We ran r2SCAN meta-GGA on PdAg2Au4 in Cmmm and found that its Ag-site V_zz is -1.88 ×10²¹ V/m² and its Ag quadrupolar asymmetry parameter η_Q is 0.85.

When C16H15IN2 in P-1, no. 2 is calculated with r2SCAN+rVV10, the ΔH_f is -0.03 eV per atom.

When CaAgSb in P-62m, no. 189 is calculated with r2SCAN meta-GGA, the percentage of solar radiation absorbed by an opaque slab is 56 %, the visible light transmittance of a 10 nm film is 21 %, the hyperbolic window width is 0.00 eV and the average imaginary part of the interband relative permittivity (800–2500 nm) is 2.3.

When EuY2Se4 in Pnma, no. 62 is calculated with r2SCAN+rVV10, the electron effective mass m* is 0.59 m_e.

When Y3Mn2N6 in I4/mmm, no. 139 is calculated with r2SCAN meta-GGA, the average QTAIM atomic volume of Y is 12.7 Å3, the average QTAIM atomic volume of Mn is 7.7 Å3 and the average QTAIM atomic volume of N is 13.1 Å3.

When Sc7Ir2Te2 in Imm2, no. 44 is calculated with r2SCAN meta-GGA, the bulk modulus is 85 GPa.

When YAuZn in P-62m, no. 189 is calculated with r2SCAN meta-GGA, the shear elastic modulus is 29.6 GPa, the elastic modulus is 80.5 GPa, the ν is 0.36, the crystallographic density D_x is 9.46 g/cm^3, the bulk modulus B is 94.7 GPa and the elastic anisotropy index Aᵁ is 1.1.

When Y6PtP2Se3 in C2/m is calculated with r2SCAN meta-GGA, the ħω_p (intraband, unscreened) is 2.63 eV, the lowest principal unscreened plasma frequency is 2.04 eV, the position of the lowest plasmon resonance is 16.08 eV, the percentage of solar radiation absorbed by an opaque slab is 59 %, the visible light transmittance of a 10 nm film is 65 % and the hyperbolic window width is 0.00 eV.

We ran r2SCAN meta-GGA on Ag4AuSn in Amm2 and found that its bulk modulus is 95 GPa.

When KHg(OCN)3 in Pnma, no. 62 is calculated with r2SCAN meta-GGA, the K 3p PDOS per atom integrated over occupied states is 6.0, the K 3p-band center vs. VBM (occupied states) is -11.59 eV, the Hg 5d PDOS per atom integrated over occupied states is 9.8, the Hg 5d-band center vs. VBM (occupied states) is -5.09 eV, the C 2p PDOS per atom integrated over occupied states is 1.8 and the C 2p-band center vs. VBM (occupied states) is -5.09 eV.

When Mg3N2 in P63/mmc is calculated with r2SCAN meta-GGA, the in-plane electron effective mass m*_ab is 0.22 m_e and the m_e* along c is 0.18 m_e.

We ran r2SCAN meta-GGA on HfTa5Nb6 in Immm, no. 71 and found that its intraband plasma frequency is 6.42 eV, its root mean square (RMS) electron velocity on the Fermi surface is 4.56 ×10⁵ m/s, its ρ_0 × λ is 5.83 ×10⁻¹⁶ Ω m², its smallest intraband plasma frequency is 5.60 eV, its ω_p,max is 7.16 eV and its ρλ along the most favorable axis is 4.68 ×10⁻¹⁶ Ω m².